SevenNet-l3i5 (machine-learned potential) run on Co2FeSi (Fm-3m) finished: volume = 11.1 Å³ per atom
WC run on Li3Ga (Fm-3m) finished: density of states within about 0.2 eV of the Fermi level = 0.389 states/eV per atom, mean Fermi velocity = 8.214 10⁵ m/s
r²SCAN run on Cu2ZnPbS4 (I-4) finished: lattice constant a = 5.486 Å, lattice constant c = 10.96 Å, density = 5.312 g/cm³, mean distance to the nearest neighbour = 2.335 Å, shortest distance from Pb to another atom = 2.588 Å
PBE+D3(BJ) run on ScB7N8 (Cm), +2% uniaxial strain along [010] finished: longest distance from B to its first shell of neighbours = 1.659 Å, mean transverse strain = -0.374 %
HSE run on Zn5SSe2Te2 (R3m) finished: calculated band gap = 1.41 eV
SevenNet-0+D3(BJ) (machine-learned potential) run on B2NP (Cm), +2.4% uniaxial strain along [001], other dimensions held finished: energy relative to the unstrained cell = 5.792 meV/atom, uniaxial stress, positive in tension = 8.438 GPa
GGA-PBE run on CrSb (Cmcm) finished: density of states within about 0.4 eV of the Fermi level = 0.583 states/eV per atom, spin polarisation near the Fermi level = 27.30 %, largest spin moment on one atom = 2.610 μB [observed: CrSb (hexagonal, P63/mmc): ordered moment 2.7 μB (for Cr, neutron diffraction)]
PW91 run on SnSiO4 (Cmmm) finished: calculated band gap = 1.80 eV